Simulation summary

[HSE06 with spin-orbit coupling] LiBiSe2 (R-3m): difference between the direct and fundamental band gaps (HSE06+SOC) = 0.00 eV, spin–orbit lowering of the HSE06 gap Eg = 0.78 eV
[r2SCAN] Ba7Bi4Al4O7 (P-31c): net magnetic moment μ = 0.0 μB/atom
[r2SCAN] Sc3AlO6 (Ia-3): formation energy = -3.7 eV per atom
[r2SCAN] La2Ni2Zn (Immm), (001) surface, no spin: surface energy = 0.9 J m-2